DFT results

1. GaN(0001) with F:Ga(top) = 3:4 after 7.6 HF per nm² have adsorbed, 1.05 nm^2 surface supercell: r²SCAN+rVV10 (remark: a rebuilt layer, which a real surface needn't reach; the polar slab has an unscreened field) mean Bader charge on the unmodified surface, lifted N bonded to 3 added H -1.61 e, mean Bader charge on the modified surface, lifted N bonded to 3 added H -1.24 e, N–Ga bond length before modification, averaged over the intact back bonds of raised surface N bonded to 3 added H 1.969 angstrom, mean bond length after surface treatment for the retained back bonds to gallium of a lifted surface nitrogen atom binding 3 added H 1.942 angstrom